DFT results

DFT-PBEsol gives AlIn2GaP3Sb (Pm) ((001) plane strained biaxially by +1.6%) a strain energy of 5.377 meV per atom and a mean in-plane stress (negative in compression) of 2.163 GPa. PET-OMat-S (machine-learned potential) gives MgK2SiTeSe3 (Cm) a bulk modulus B of 19 GPa. RPA@r2SCAN gives RbKCu2H4 (F-43m) a heat of formation of -0.1 eV per atom. rVV10 gives C10H8N2O2Te (P-1) a crystal density of 2.166 g/cm^3, an average nearest-neighbor distance of 1.231 angstrom, a unit-cell edge length a of 4.717 angstrom, a lattice parameter b of 6.611 angstrom, a c lattice constant of 15.88 angstrom and a mean first-shell distance at the Te site of 1.904 angstrom. hybrid DFT (HSE06) predicts that Ti3Ge (Pm-3n) (remark: doubtful: it includes the strain energy of another functional's geometry) has a heat of formation of -0.4 eV per atom. DFT (r2SCAN) predicts that Hf3Mn2Ag (P4/mmm) (at 10 gigapascals) has a V/N of 16 A^3/atom. DFT-PBEsol gives Mn2PbAl (P4/mmm) (same cell size and shape as Mn2GaAl) an average nearest-neighbor distance of 2.482 angstrom and a mean distance between the lead site and the 14 closest atoms of 2.743 angstrom. r2SCAN+D3(BJ) predicts that C10H8Cl2F2N2Pt (P-1) (at 0.5 GPa) has a longest Pt–neighbour distance in the first coordination sphere of 2.008 angstrom and a volumetric strain of -3.637 %. HSE06+D3 gives C18H4F4N4S4 (P-1) (remark: doubtful) a me* of 2.67 m0. TASK gives CsNaMnH6 (F-43m) a me* of 1.14 m0. DFT-PBEsol gives Ti3NbCu2 (P4/mmm) (remark: without LO-TO splitting) a maximum zone-center phonon frequency (no LO-TO splitting) of 261 cm^-1. BLYP predicts that Fe4PtPd2Ni3 (P4mm) has an average DOS within approximately ±0.2 eV of the Fermi level of 0.811 states/eV per atom, a spin polarization P close to the Fermi level of -50.72 % and a maximum site-projected spin moment of 2.759 μB.